Relaxed structures from a DFT study of Be on Al's site at the threading mixed (a+c) dislocation in AlN (P63mc)

They can include metastable forms and reference structures, such as a clean host or a free molecule. Learned potentials proposed many of the starting structures, and made any amorphous part.

The defect in the dipole's cell (Al335BeN336, net moment 1 μB), relaxed in r2SCAN:
672
Lattice="18.421 -18.8895 1.8583 18.7425 18.8895 -2.6399 0 0 9.9566" pbc="T T T"
N 22.891 11.657 -1.55
N 16.705 11.742 -1.475
Al 27.499 7.227 -1.405
N 19.828 11.698 -1.431
N 15.295 14.501 -1.372
Al 25.941 9.853 -1.27
N 18.458 14.419 -1.256
N 21.548 14.378 -1.288
Al 24.44 7.21 -1.072
Al 13.499 9.945 -1.143
Al 26.082 4.585 -1.024
Al 15.114 7.205 -0.995
Al 22.875 9.874 -1.001
Al 24.459 12.521 -1.024
N 20.377 17.098 -0.985
N 17.293 17.15 -0.978
Al 18.263 7.214 -0.881
Al 21.372 7.202 -0.906
Al 16.655 9.921 -0.941
Al 19.787 9.896 -0.893
Al 15.138 12.656 -0.936
Al 16.841 4.515 -0.792
Al 19.967 4.518 -0.761
Al 23.049 4.519 -0.831
Al 18.296 12.601 -0.8
Al 21.402 12.571 -0.828
Al 34.48 0.993 -0.659
Al 24.859 1.851 -0.655
Al 27.905 2.026 -0.737
Al 31.401 1.272 -0.624
Al 18.689 1.818 -0.57
Al 21.778 1.818 -0.589
Al 16.943 15.332 -0.612
Al 20.058 15.284 -0.586
Al 29.582 -0.482 -0.498
Al 23.597 -0.878 -0.365
Al 26.67 -0.799 -0.366
N 31.793 4.688 -0.314
Al 18.89 18.009 -0.287
Al 25.465 -3.561 -0.09
Al 9.438 0.453 -0.073
Al 33.344 3.717 -0.104
N 30.387 -4.284 -0.002
Al 6.545 0.778 0.05
N 7.09 4.416 -0.016
Al 28.654 -3.45 0.137
Al 3.486 0.868 0.053
Al 27.196 -6.239 0.202
Al 13.181 -3.683 0.233
N 8.836 7.103 0.309
Al 5.422 3.538 0.383
N 29.033 4.646 0.399
N 10.374 4.272 0.484
N 27.441 7.254 0.476
N 10.409 9.922 0.47
Al 30.359 -6.125 0.561
N 8.715 -4.668 0.628
Al 8.616 3.435 0.601
Be 30.547 4.126 0.619
N 25.897 9.883 0.615
Al 11.768 -6.373 0.704
Al 7.193 6.21 0.702
N 11.967 7.118 0.661
N 7.172 -7.279 0.788
N 24.421 7.211 0.815
N 13.522 9.947 0.774
N 32.627 -1.6 0.906
N 26.074 4.562 0.853
Al 29.024 6.426 0.894
N 15.129 7.193 0.919
N 22.851 9.889 0.892
N 24.409 12.561 0.863
Al 10.258 -9.021 0.974
Al 10.27 -3.879 0.994
N 13.683 4.411 0.97
Al 10.363 6.126 1.048
N 18.273 7.208 1.023
N 21.371 7.2 0.99
Al 27.471 9.012 1.041
N 16.665 9.924 0.967
N 19.78 9.904 1.007
N 15.156 12.67 0.973
Al 32.224 -3.416 1.096
N 27.941 1.954 1.134
N 16.862 4.494 1.116
N 19.984 4.504 1.139
N 23.059 4.506 1.062
N 18.284 12.62 1.103
N 21.37 12.597 1.068
Al 8.743 -6.416 1.199
N 5.815 -4.576 1.161
N 34.514 1.025 1.243
N 24.884 1.824 1.245
Al 11.939 8.975 1.205
N 31.48 1.311 1.271
N 12.504 1.61 1.332
N 15.613 1.761 1.32
N 18.711 1.799 1.333
N 21.801 1.8 1.312
Al 25.989 6.348 1.322
N 20.009 15.319 1.315
N 16.904 15.355 1.294
N 29.548 -0.51 1.371
Al 27.647 3.739 1.405
Al 13.559 6.259 1.424
Al 24.409 8.986 1.374
Al 13.518 11.786 1.369
N 7.789 -1.969 1.494
N 20.533 -0.909 1.543
N 23.615 -0.9 1.534
N 26.672 -0.834 1.527
Al 12.166 3.439 1.546
Al 15.077 9.023 1.465
Al 22.907 11.654 1.538
N 4.716 -1.837 1.598
N 11.321 -1.331 1.633
N 14.357 -0.996 1.637
N 17.446 -0.92 1.575
Al 34.25 -0.805 1.591
Al 16.718 6.314 1.603
Al 19.844 6.311 1.641
Al 22.934 6.305 1.552
Al 18.223 9.013 1.585
Al 21.333 8.99 1.556
Al 16.691 11.726 1.595
Al 19.825 11.688 1.648
N 18.844 18.05 1.611
N 22.312 -14.387 1.706
N 19.186 -14.34 1.715
Al 7.377 -3.75 1.723
N 22.353 -3.619 1.747
Al 15.328 3.582 1.723
Al 24.633 3.634 1.657
Al 15.259 14.455 1.69
N 19.25 -3.616 1.761
N 25.487 -3.59 1.818
Al 31.308 -0.523 1.772
N 9.412 0.484 1.79
Al 18.459 3.613 1.783
Al 21.561 3.61 1.763
N 33.369 3.775 1.758
Al 18.434 14.392 1.817
Al 21.534 14.356 1.795
Al 18.829 -17.978 1.932
N 16.107 -14.276 1.863
N 20.924 -11.687 1.868
N 24.076 -11.734 1.932
N 22.549 -9.019 1.938
N 20.943 -6.318 1.882
N 24.071 -6.319 1.927
N 16.179 -3.635 1.866
N 6.555 0.817 1.94
Al 26.495 0.999 1.897
Al 29.635 1.472 1.875
N 17.822 -11.648 1.959
N 19.427 -8.993 1.956
N 17.845 -6.31 1.961
Al 4.384 -3.646 1.973
N 28.674 -3.461 2.037
Al 14.132 0.833 2.014
N 3.507 0.896 1.952
Al 17.205 0.897 1.998
Al 20.293 0.905 1.985
Al 23.387 0.918 1.953
Al 33.058 1.976 2.009
N 16.338 -8.981 2.121
N 25.697 -9.023 2.066
N 27.223 -6.253 2.113
N 13.155 -3.758 2.1
Al 17.271 17.117 2.094
Al 20.351 17.071 2.09
Al 20.716 -15.296 2.203
N 14.752 -11.606 2.218
N 14.78 -6.34 2.181
Al 19.026 -1.804 2.216
Al 22.112 -1.8 2.197
Al 25.205 -1.76 2.214
Al 28.302 -1.611 2.216
Al 11.173 0.522 2.178
N 30.304 3.77 2.217
Al 17.632 -15.256 2.274
Al 15.953 -1.825 2.286
Al 9.485 -1.488 2.331
Al 6.336 -1.019 2.273
Al 3.231 -0.926 2.326
N 5.445 3.574 2.291
Al 19.363 -12.583 2.44
Al 22.468 -12.616 2.421
N 13.266 -8.967 2.438
Al 20.822 -4.507 2.385
Al 23.945 -4.495 2.414
Al 12.902 -1.967 2.395
Al 20.981 -9.903 2.51
Al 19.407 -7.201 2.525
Al 22.511 -7.21 2.501
N 30.408 -6.131 2.483
Al 17.746 -4.507 2.456
N 8.629 3.437 2.49
Al 16.299 -12.54 2.616
Al 17.896 -9.882 2.609
Al 24.106 -9.927 2.56
Al 25.654 -7.19 2.612
N 11.715 -6.34 2.583
Al 27.125 -4.403 2.567
Al 8.188 1.593 2.647
Al 5.105 1.743 2.65
Al 2.023 1.801 2.648
N 7.222 6.228 2.612
N 11.714 -11.575 2.65
Al 16.346 -7.204 2.688
Al 14.722 -4.55 2.652
Al 31.919 4.618 2.661
Al 27.248 -9.943 2.759
N 10.144 -3.659 2.764
N 28.964 6.372 2.772
Al 14.835 -9.856 2.864
N 10.202 -8.988 2.854
Al 28.802 -7.115 2.876
N 27.425 8.983 2.925
Al 13.276 -12.474 3.001
Al 13.298 -7.204 3.004
N 32.168 -3.438 2.976
Al 7.095 4.377 3.046
N 10.419 6.127 2.971
N 8.686 -6.359 3.078
Al 11.704 -4.551 3.099
Al 30.428 -4.293 3.081
N 11.974 8.964 3.122
N 25.936 6.316 3.21
Al 11.788 -9.84 3.257
N 27.526 3.679 3.268
N 13.586 6.244 3.335
N 24.372 8.969 3.263
N 13.544 11.794 3.286
Al 10.261 -7.242 3.447
N 12.146 3.45 3.438
Al 29.075 4.636 3.444
N 22.894 6.281 3.447
Al 8.807 7.091 3.369
N 15.095 9.021 3.376
N 22.89 11.659 3.428
N 34.211 -0.769 3.486
N 16.714 6.301 3.509
N 19.82 6.294 3.541
N 18.221 9.012 3.488
N 21.314 8.983 3.452
Al 10.382 9.917 3.531
N 16.704 11.745 3.504
N 19.827 11.7 3.548
N 7.278 -3.664 3.589
N 31.276 -0.547 3.647
N 15.306 3.561 3.63
N 24.564 3.595 3.551
Al 10.424 4.3 3.571
Al 27.49 7.243 3.583
N 15.292 14.508 3.607
Al 8.832 -4.622 3.746
N 18.425 3.587 3.687
N 21.512 3.579 3.663
Al 11.95 7.129 3.721
Al 25.937 9.858 3.709
N 18.457 14.422 3.723
N 21.547 14.379 3.69
N 18.852 -17.949 3.834
N 26.455 0.96 3.803
N 29.596 1.424 3.799
Al 13.499 9.946 3.835
Al 7.217 -7.256 3.886
N 4.317 -3.6 3.865
N 14.105 0.799 3.909
N 17.17 0.864 3.897
N 20.251 0.872 3.887
N 23.342 0.881 3.855
N 33.034 2.035 3.888
Al 24.437 7.212 3.905
Al 32.624 -1.664 3.979
Al 13.66 4.454 4.031
Al 26.075 4.584 3.955
Al 15.114 7.205 3.984
Al 16.655 9.922 4.037
Al 22.874 9.875 3.978
Al 24.457 12.523 3.954
Al 15.137 12.659 4.042
N 20.376 17.099 3.993
N 17.29 17.157 3.999
N 20.737 -15.269 4.106
N 18.985 -1.836 4.116
N 22.075 -1.832 4.098
N 25.174 -1.796 4.116
N 28.263 -1.661 4.111
N 11.155 0.553 4.053
Al 23.044 4.52 4.148
Al 18.263 7.215 4.097
Al 21.37 7.203 4.072
Al 19.786 9.897 4.086
N 17.652 -15.226 4.17
N 15.912 -1.863 4.183
N 9.427 -1.382 4.234
N 6.278 -0.965 4.176
N 3.176 -0.88 4.226
Al 27.912 2.051 4.225
Al 16.841 4.515 4.186
Al 19.965 4.518 4.217
Al 18.295 12.603 4.178
Al 21.401 12.572 4.15
N 19.365 -12.561 4.337
N 22.482 -12.593 4.324
Al 5.827 -4.597 4.258
N 20.794 -4.529 4.286
N 23.93 -4.516 4.322
N 12.882 -2.022 4.274
Al 34.493 0.975 4.324
Al 31.439 1.214 4.312
Al 24.862 1.852 4.321
N 20.977 -9.894 4.41
N 19.384 -7.208 4.422
N 22.504 -7.216 4.406
N 17.704 -4.535 4.35
Al 12.505 1.675 4.402
Al 15.596 1.792 4.394
Al 18.689 1.818 4.408
Al 21.78 1.818 4.388
Al 16.943 15.337 4.367
Al 20.057 15.285 4.393
N 16.289 -12.514 4.503
N 17.876 -9.873 4.502
N 24.118 -9.921 4.468
N 25.664 -7.201 4.526
N 14.661 -4.586 4.537
N 27.125 -4.434 4.484
Al 29.573 -0.456 4.474
N 8.137 1.655 4.538
N 1.977 1.843 4.548
N 5.063 1.79 4.549
N 31.8 4.622 4.548
Al 17.37 -17.041 4.556
N 16.303 -7.217 4.577
Al 7.736 -2.042 4.593
Al 20.513 -0.891 4.621
Al 23.597 -0.878 4.613
Al 26.667 -0.796 4.612
N 27.276 -9.952 4.676
Al 4.686 -1.868 4.675
Al 11.29 -1.212 4.727
Al 14.343 -0.954 4.713
Al 17.43 -0.896 4.652
Al 18.89 18.01 4.692
Al 19.232 -14.374 4.795
Al 22.336 -14.416 4.779
N 14.798 -9.862 4.752
N 28.835 -7.133 4.794
Al 19.238 -3.598 4.84
Al 22.334 -3.6 4.82
Al 33.381 3.697 4.815
N 13.235 -12.482 4.879
Al 20.941 -11.699 4.945
N 13.24 -7.232 4.888
Al 25.464 -3.559 4.888
Al 9.438 0.453 4.905
Al 16.197 -14.312 4.954
Al 17.861 -11.662 5.043
Al 24.072 -11.746 5
Al 19.44 -8.991 5.037
Al 22.545 -9.015 5.012
Al 17.851 -6.297 5.045
Al 20.936 -6.305 4.959
Al 24.054 -6.303 5
N 11.62 -4.631 4.968
N 30.387 -4.281 4.974
Al 16.178 -3.609 4.951
Al 6.546 0.778 5.028
Al 3.487 0.867 5.032
N 7.091 4.416 4.962
N 11.739 -9.868 5.139
Al 25.678 -9.022 5.133
Al 28.656 -3.446 5.113
Al 16.368 -8.98 5.211
Al 27.196 -6.237 5.18
Al 13.181 -3.682 5.212
Al 14.816 -11.633 5.317
N 10.204 -7.274 5.327
Al 14.802 -6.32 5.276
N 28.993 4.64 5.298
N 8.836 7.103 5.287
Al 5.423 3.538 5.362
N 10.409 9.922 5.448
Al 13.312 -8.981 5.534
Al 30.359 -6.123 5.538
N 10.374 4.272 5.462
N 27.45 7.247 5.462
N 8.714 -4.664 5.607
Al 8.617 3.435 5.579
N 11.967 7.118 5.639
N 25.901 9.88 5.594
Al 11.768 -6.371 5.683
Al 30.545 3.811 5.67
Al 7.194 6.21 5.681
Al 11.787 -11.609 5.76
N 7.17 -7.275 5.767
N 26.074 4.558 5.84
N 24.421 7.21 5.792
N 13.522 9.948 5.752
N 24.41 12.56 5.842
N 32.629 -1.586 5.887
N 13.683 4.411 5.948
Al 29.028 6.39 5.871
N 15.129 7.193 5.897
N 16.665 9.925 5.945
N 22.852 9.888 5.87
Al 10.255 -9.014 5.952
Al 10.27 -3.875 5.974
N 23.057 4.507 6.041
Al 10.363 6.126 6.027
N 18.273 7.208 6.001
N 21.371 7.2 5.968
Al 27.476 9.007 6.022
N 19.78 9.905 5.985
N 21.37 12.597 6.047
N 15.155 12.673 5.952
N 5.814 -4.575 6.139
Al 32.224 -3.409 6.08
N 27.955 1.97 6.117
N 16.861 4.494 6.094
N 19.983 4.504 6.118
N 18.284 12.621 6.081
Al 8.742 -6.412 6.178
N 34.493 1.034 6.23
N 31.436 1.38 6.196
N 24.885 1.824 6.22
Al 11.939 8.975 6.183
N 29.551 -0.506 6.345
N 12.505 1.61 6.311
N 15.612 1.761 6.298
N 18.711 1.799 6.311
N 21.802 1.8 6.289
Al 25.988 6.348 6.3
Al 13.519 11.786 6.347
N 20.01 15.32 6.294
N 16.904 15.36 6.272
Al 27.652 3.761 6.405
Al 13.559 6.259 6.402
Al 15.077 9.023 6.443
Al 24.41 8.986 6.352
N 17.323 -16.998 6.455
N 7.788 -1.968 6.473
N 20.533 -0.91 6.522
N 23.616 -0.9 6.513
N 26.676 -0.832 6.505
Al 12.166 3.439 6.524
Al 22.934 6.306 6.532
Al 21.333 8.99 6.534
Al 22.907 11.653 6.517
N 4.716 -1.836 6.576
N 11.319 -1.332 6.611
N 14.356 -0.997 6.616
N 17.446 -0.921 6.553
Al 34.252 -0.799 6.579
Al 24.628 3.632 6.635
Al 16.718 6.314 6.581
Al 19.844 6.311 6.619
Al 18.222 9.013 6.563
Al 16.691 11.727 6.573
Al 19.825 11.688 6.626
N 18.846 18.052 6.59
N 22.315 -14.387 6.684
N 19.193 -14.341 6.693
Al 7.376 -3.748 6.702
N 19.25 -3.617 6.74
N 22.353 -3.619 6.725
Al 31.314 -0.507 6.741
Al 15.328 3.582 6.702
Al 21.56 3.61 6.742
N 33.35 3.798 6.694
Al 15.259 14.458 6.669
N 16.136 -14.274 6.837
N 20.926 -11.687 6.846
N 16.179 -3.636 6.845
N 25.488 -3.589 6.796
N 9.413 0.485 6.768
Al 18.459 3.612 6.762
Al 18.434 14.394 6.795
Al 21.534 14.357 6.773
Al 18.832 -17.981 6.911
N 24.077 -11.734 6.91
N 17.825 -11.648 6.936
N 19.427 -8.994 6.934
N 22.549 -9.018 6.917
N 17.843 -6.312 6.94
N 20.942 -6.318 6.86
N 24.071 -6.318 6.906
N 6.554 0.818 6.918
N 3.504 0.896 6.931
Al 23.387 0.918 6.932
Al 26.492 1.001 6.873
Al 29.603 1.413 6.929
N 25.697 -9.022 7.044
Al 4.383 -3.645 6.952
N 28.675 -3.461 7.01
Al 14.132 0.833 6.992
Al 17.205 0.896 6.976
Al 20.293 0.905 6.963
Al 33.032 2.011 6.995
N 16.336 -8.987 7.101
N 27.224 -6.253 7.09
N 13.155 -3.76 7.079
Al 17.273 17.121 7.076
Al 20.352 17.072 7.069
Al 20.721 -15.297 7.182
N 14.75 -11.628 7.203
N 14.78 -6.343 7.16
Al 19.026 -1.804 7.195
Al 22.113 -1.8 7.175
Al 25.207 -1.758 7.193
Al 28.303 -1.615 7.198
Al 11.173 0.522 7.156
Al 17.647 -15.261 7.257
Al 15.953 -1.826 7.265
Al 9.483 -1.484 7.309
Al 6.335 -1.018 7.252
Al 3.23 -0.925 7.304
N 5.445 3.574 7.269
Al 19.365 -12.583 7.418
Al 22.469 -12.616 7.399
N 13.266 -8.975 7.416
Al 17.745 -4.509 7.434
Al 20.822 -4.507 7.364
Al 23.945 -4.494 7.393
Al 12.901 -1.969 7.374
N 30.413 3.663 7.44
Al 20.982 -9.903 7.488
Al 24.106 -9.927 7.538
Al 19.407 -7.201 7.503
Al 22.511 -7.21 7.48
N 30.408 -6.129 7.461
Al 27.126 -4.403 7.546
N 8.628 3.437 7.468
Al 16.309 -12.544 7.599
N 11.725 -11.602 7.635
Al 17.897 -9.883 7.588
Al 25.654 -7.19 7.59
N 11.717 -6.344 7.562
Al 14.722 -4.553 7.631
Al 8.187 1.594 7.625
Al 5.104 1.743 7.628
Al 2.02 1.802 7.627
N 7.222 6.228 7.59
Al 27.248 -9.943 7.737
Al 16.344 -7.209 7.666
N 10.145 -3.663 7.746
Al 14.832 -9.869 7.843
N 10.208 -8.997 7.832
Al 31.936 4.593 7.771
N 28.972 6.331 7.758
Al 28.803 -7.114 7.854
N 10.419 6.127 7.949
N 27.43 8.974 7.905
Al 13.276 -12.527 7.971
Al 13.298 -7.211 7.983
N 32.166 -3.432 7.958
Al 7.094 4.377 8.025
N 8.688 -6.363 8.056
Al 11.705 -4.555 8.078
Al 30.43 -4.293 8.062
N 11.974 8.963 8.1
Al 11.791 -9.858 8.235
N 25.936 6.313 8.184
N 24.373 8.967 8.241
N 27.568 3.691 8.291
N 13.586 6.244 8.313
Al 8.807 7.091 8.347
N 13.544 11.792 8.264
Al 10.264 -7.249 8.424
N 12.146 3.45 8.416
N 22.896 6.281 8.426
N 15.095 9.02 8.354
N 21.315 8.983 8.431
N 34.218 -0.759 8.47
N 24.571 3.593 8.526
Al 10.424 4.3 8.549
Al 29.168 4.589 8.463
N 16.714 6.3 8.487
N 19.821 6.294 8.519
N 18.221 9.011 8.467
Al 10.382 9.916 8.51
N 7.279 -3.666 8.568
N 31.3 -0.511 8.611
N 15.306 3.561 8.609
N 21.515 3.579 8.641
Al 8.832 -4.626 8.723
N 18.426 3.587 8.666
Al 11.95 7.128 8.699
N 18.846 -17.948 8.812
N 4.318 -3.601 8.844
N 23.339 0.881 8.834
N 26.441 0.957 8.775
N 29.543 1.327 8.81
Al 7.219 -7.258 8.864
N 14.105 0.799 8.888
N 17.169 0.864 8.876
N 20.25 0.872 8.865
N 33.015 2.069 8.878
Al 32.626 -1.646 8.959
N 11.155 0.553 9.031
Al 13.66 4.454 9.009
N 20.735 -15.268 9.085
N 18.986 -1.837 9.094
N 22.075 -1.833 9.077
N 25.175 -1.797 9.095
N 28.264 -1.682 9.094
N 17.648 -15.225 9.152
Al 5.828 -4.597 9.236
N 15.912 -1.864 9.161
N 9.426 -1.382 9.212
N 6.278 -0.965 9.155
N 3.177 -0.88 9.205
N 19.365 -12.561 9.315
N 22.481 -12.593 9.302
N 17.704 -4.535 9.328
N 20.794 -4.529 9.264
N 23.93 -4.516 9.3
N 12.882 -2.023 9.253
N 20.977 -9.894 9.388
N 24.117 -9.922 9.446
N 19.384 -7.208 9.4
N 22.504 -7.216 9.384
Al 12.505 1.675 9.381
Al 15.596 1.792 9.372
Al 17.362 -17.039 9.537
N 16.293 -12.515 9.485
N 17.877 -9.874 9.481
N 25.664 -7.203 9.504
N 14.661 -4.587 9.515
N 27.125 -4.439 9.463
N 8.137 1.655 9.516
N 1.976 1.844 9.526
N 5.063 1.79 9.527
N 16.303 -7.218 9.555
Al 7.736 -2.043 9.571
Al 17.43 -0.896 9.63
Al 20.513 -0.891 9.599
N 27.276 -9.953 9.654
N 14.796 -9.867 9.728
Al 4.686 -1.868 9.653
Al 11.29 -1.212 9.706
Al 14.343 -0.954 9.691
Al 19.228 -14.373 9.775
Al 22.335 -14.416 9.757
N 28.835 -7.134 9.773
Al 19.238 -3.599 9.818
Al 22.334 -3.6 9.799
Al 16.181 -14.314 9.928
N 13.239 -12.522 9.855
Al 20.94 -11.699 9.924
N 13.241 -7.236 9.867
Al 20.936 -6.305 9.937
N 11.622 -4.634 9.947
Al 16.178 -3.609 9.929
Al 17.861 -11.662 10.024
Al 24.072 -11.746 9.979
Al 19.439 -8.991 10.015
Al 22.545 -9.016 9.991
Al 17.851 -6.298 10.023
Al 24.054 -6.303 9.978
N 11.741 -9.88 10.115
Al 25.677 -9.022 10.111
Al 16.366 -8.983 10.188
Al 14.81 -11.639 10.288
N 10.206 -7.28 10.304
Al 14.802 -6.322 10.253
Al 13.311 -8.986 10.511
Al 11.789 -11.626 10.729
N 17.319 -16.994 11.431
